## bare W(110) versus amorphous SiO2 with 4.1 OH per nm², initial uptake of tricarbonyl(trimethylenemethane)ruthenium after the inhibitor (dimethylamino)trimethylsilane (100 Pa; a layer with a one-molecule gap in each cell wherever it stays), precursor at 10 Pa
transition-state theory on rev-vdW-DF2//r2SCAN+rVV10 (no better than guessing on published processes) results
remark: this method missed its lab check on sticking probabilities; first steps on ideal surfaces, not a film's selectivity; one patch of a glass that a learned potential made; the reference surface relaxed to a lower form; the slab has a lower form; this approach missed its lab check on selectivity; uptake on SiO2 is rough; uptake on W(110) may be too high
log10 of the uptake rate on W(110) over that on SiO2 (150 °C): 20.2